DFT results

Task: estimate the transition-state theory with Eckart tunneling on ωB97M-V//ωB97X-D3(BJ) result for the exchange reaction RhCl₃(g) + SiH₂I₂(g) → RhCl₂I(g) + SiH₂ClI(g) (remark: not checked against measurements; a ground state's spin is unsure; needs a change of spin, so may be far slower; overstated, as the saddle lies below the reactants).
Answer: log10(k_∞/cm³ molecule⁻¹ s⁻¹) at 100 °C on the singlet surface -9.8, log10(k_∞/cm³ molecule⁻¹ s⁻¹) at 200 °C on the singlet surface -10.5, log10(k_∞/cm³ molecule⁻¹ s⁻¹) at 300 °C on the singlet surface -11.3 and log10(k_∞/cm³ molecule⁻¹ s⁻¹) at 400 °C on the singlet surface -11.9